DFT results

crystal & symmetry & system & method & remark & formation energy per atom [eV atom⁻¹] \\
\hline
In2Rh2Zn & P4/mbm & - & r²SCAN & - & -0.4 \\
In3Sc2Zn3 & Pmmm & - & r²SCAN+SOC & - & -0.4 \\
Se3Sn2Te & Pm & sheet, 1-layer & PET-MAD-S 1.6 (machine-learned potential) & doubtful: it includes the strain energy of another functional's geometry & -0.3 \\
CrMn2Rh12W & I4/mmm & - & GGA-PBEsol & - & -0.2 \\
Co3Cu2 & R-3m & - & MACE-MPA-0 (machine-learned potential) & - & 0.1 \\
InPt2S3 & P-3m1 & - & SevenNet-l3i5 (machine-learned potential) & - & -0.5 \\
CaGePt2Si & P4/nmm & - & r²SCAN & - & -0.9 \\
PtSn4 & P4/nbm & - & BEEF-vdW & doubtful: it includes the strain energy of another functional's geometry & -0.2 \\
Cu2Ru3O8 & C2/m & - & GGA-PBEsol & doubtful & -0.9 \\
Ta2V3Re6Si & Amm2 & - & PET-MAD-S 1.6 (machine-learned potential) & - & -0.4 \\
HgMgS2 & Cm & - & GGA-PBEsol & - & -0.8 \\
Fe4NbP4Zr3 & Pm & - & GGA-PBEsol & - & -1.2 \\